Calculated properties

We ran r²SCAN on Th2S3-type Ti2O3 in Pnma, orthorhombic and found that its r2SCAN phonon thermal conductivity in the a direction at 300 K from Boltzmann transport theory is 15.92 W/mK, its lattice thermal cond. κ_latt ∥ b (T = 300 K, r2SCAN, Boltzmann eq.) is 26.09 W/mK, its lattice thermal conductivity κ_L in the c direction at 300 K from the phonon BTE with the r2SCAN functional is 14.12 W/mK, its phonon MFP at 50% of cumulative κ_L at 300 K from the Boltzmann transport equation with r2SCAN is 34.4 nm, its direction-averaged phonon thermal conductivity of the isotopically pure crystal at 300 K from the Boltzmann transport equation with r2SCAN is 19.31 W/mK and its τ_4ph⁻¹/τ_tot⁻¹ for heat-carrying modes (r2SCAN-BTE, T = 300 K) is 1.8 %. As measured, Ti2O3 (corundum type, R-3c) has a thermal conductivity of 4.4 W/(m K) (298 K, lattice part).
When Na5Nd4Ge4O16F in I-4, tetragonal is calculated with r2SCAN+rVV10 (remark: 4f moments left out), the magnetization M is 0.0 μB per atom.
We ran HSE06 on Tl2GeO3 in Cmc21 and found that its calculated energy band gap is 3.3 eV.
We ran r²SCAN on Ti3Co4Ga in R-3m, rhombohedral and found that its mass density is 7.29 g cm⁻³, its decomposition energy (negative if stable) is -4 meV per atom, its cohesive energy is 4.92 eV per atom and its DOS at E_F is 0.28 per eV per atom.